Calculations on bcc Pb with LDA (remark: doubtful: the cell is unstable against strain in DFT) yield an elastic constant C11 of 36.96 GPa, an elastic constant C12 of 58.31 GPa and an elastic constant C44 of 20.23 GPa. With PBEsol, we obtain for tetragonal ZrTiMoCo (space group P4mm, No. 99) a volume of 15.4 Å³/atom.